DFT results

- Ca2In3 (100) (space group #43), 5.4 Å film: DFT (PBEsol) surface energy 0.75 J m⁻²
- Ti4Fe (100) (space group #87), 14.1 Å film: DFT-LDA (remark: doubtful: it includes the strain energy of another functional's geometry) surface energy 2.45 J m⁻²